In3Ga5N8 [Cm], neutral H interstitial, 32-atom cell, from the pure elements | MACE-MPA-0 (machine-learned potential) | formation energy: 0.88 eV
K3Ag2F7 [Ccce], neutral K vacancy (9-fold site), 24-atom cell, from the pure elements | PET-MAD-S 1.6 (machine-learned potential) | formation energy: 4.92 eV
ZrPtSe2Te2 [P-3m1], neutral Te vacancy, 24-atom cell, from the pure elements | rev-vdW-DF2 | formation energy: 1.68 eV
triclinic Ta2Sn3SSe9 [P1], neutral V_Se (site 1 of 9), 30-atom cell, μ_i = μ_i(pure element) | PET-MAD-S 1.6+D3(BJ) (machine-learned potential) | formation energy: 2.20 eV
monoclinic ordered Y3Sc0.5Al0.5N4 [P2/m], neutral Sc_Y (site 1 of 4), 32-atom cell, μ_i = μ_i(pure element) | DFT-r2SCAN | formation energy: -0.39 eV
La2YLuO6 [P21/c], neutral O vacancy (site 3 of 3), 40-atom cell, from the pure elements | DFT-r2SCAN | formation energy: 6.95 eV
tetragonal SrMg8Ir4 [I4/mmm], neutral Mg_Ir, 52-atom cell, μ_i = μ_i(pure element) | DFT-PBEsol (remark: doubtful) | formation energy: 0.51 eV
Ta2NbNi3Al6 [Cm], neutral Al vacancy (site 1 of 6), 36-atom cell, from the pure elements | DFT-PBEsol | formation energy: 2.12 eV